the reaction NH2* + O* → NH* + OH* on Si-terminated hexagonal MoSi2(10-11) by r2SCAN+rVV10//rev-vdW-DF2 (remark: the same calculation in rev-vdW-DF2 missed its lab check) → activation energy relative to the separately adsorbed reactants 1.25 eV
the reaction Ti(N(CH3)2)2CpN* + H* → Ti(N(CH3)2)CpN* + HN(CH3)2* on N/Ti-terminated TiN(100) by RPBE//rev-vdW-DF2 → activation energy relative to the separately adsorbed reactants 0.84 eV
C₂H₅ + O → C₂H₄ + OH reaction with all species adsorbed on Mo(110) by r2SCAN+rVV10//rev-vdW-DF2 (remark: the same calculation in rev-vdW-DF2 missed its lab check) → activation energy relative to the separately adsorbed reactants 1.32 eV
surface reaction H₂* + F* → HF* + H* on the Al/Ir-terminated IrAl(110) surface by RPBE//rev-vdW-DF2 (remark: only an estimate, as no saddle converged) → activation energy relative to the separately adsorbed reactants 0.05 eV
reaction Al(CH3CH(CH2)CH3)3Cl* + NiCl* → Al(CH3CH(CH2)CH3)2Cl* + Ni(CH3CH(CH2)CH3)Cl* on Al/Ni-terminated NiAl(110) by rev-vdW-DF2 (remark: this method missed its lab check; only an estimate, as no saddle converged) → activation energy relative to the separately adsorbed reactants 0.26 eV
WOCl₄ + H → WOCl₃ + HCl reaction with all species adsorbed on W(110) by optB88-vdW//rev-vdW-DF2 (remark: the same calculation in rev-vdW-DF2 missed its lab check; the barrier may be far too high, as the path may not begin at the reactant's lowest pose; only an estimate, as no saddle converged) → activation energy relative to the separately adsorbed reactants 2.05 eV
the reaction H2* + F* → HF* + H* on Ru(0001) by optB88-vdW//rev-vdW-DF2 (remark: the same calculation in rev-vdW-DF2 missed its lab check) → activation energy relative to the separately adsorbed reactants 0.42 eV
the reaction Ir(CH2CHCH2)3* + O* → Ir(CH2CHCH2)2(CH2CHCH)* + OH* on Ir(211) by rev-vdW-DF2 (remark: this method missed its lab check) → activation energy relative to the separately adsorbed reactants 1.91 eV
the reaction TiCpCl3* + AlCl3* → TiCpCl2* + AlCl4* on Al-terminated Al3Ti(110) by optB88-vdW//rev-vdW-DF2 (remark: the same calculation in rev-vdW-DF2 missed its lab check; a lower path, on which other bonds change too, may exist) → activation energy relative to the separately adsorbed reactants 0.53 eV
surface reaction HCl* + O* → OH* + Cl* on the Si-terminated tetragonal WSi₂(112) surface by RPBE//rev-vdW-DF2 (remark: the surface itself rearranges; a lower minimum lies just before the saddle) → activation energy relative to the separately adsorbed reactants 0.11 eV
surface reaction TiBr₄* + AlCl₂* → AlBrCl₂* + TiBr₃* on the Al-terminated γ-TiAl(110) surface by r2SCAN+rVV10//rev-vdW-DF2 (remark: the same calculation in rev-vdW-DF2 missed its lab check; the slab's lower magnetic state isn't used) → activation energy relative to the separately adsorbed reactants 0.36 eV
the reaction SiBr* + H* → HBr* + Si* on Si-terminated C49-TiSi2(021) (axes a < c < b) by RPBE//rev-vdW-DF2 → activation energy relative to the separately adsorbed reactants 1.56 eV
reaction of adsorbed CoH with adsorbed H to give adsorbed Co and adsorbed H₂ on Al/Co-terminated CoAl(110) by optB88-vdW//rev-vdW-DF2 (remark: the same calculation in rev-vdW-DF2 missed its lab check; the program warned about an electronic state; probably too high; only an estimate, as no saddle converged) → activation energy relative to the separately adsorbed reactants 0.95 eV
elementary step N₂H₄* + Cl* ⟶ NH₂NH* + HCl* on Cl-precovered Rh(111) at 4.0 Cl per nm², 1.01 nm² cell by RPBE//rev-vdW-DF2 → activation energy relative to the separately adsorbed reactants 1.17 eV, change in transition-state energy from the clean surface, with both energies relative to the gas 0.35 eV
reaction RuF₅* + AlCl₃* → AlCl₃F* + RuF₄* on the Al-terminated RuAl(100) surface by rev-vdW-DF2 (remark: this method missed its lab check) → activation energy relative to the separately adsorbed reactants 0.63 eV
reaction Sc(C2H5)Cp2* + H* → ScCp2* + C2H6* on Al/Sc-terminated Al3Sc(111) by optB88-vdW//rev-vdW-DF2 (remark: the same calculation in rev-vdW-DF2 missed its lab check) → activation energy relative to the separately adsorbed reactants 0.98 eV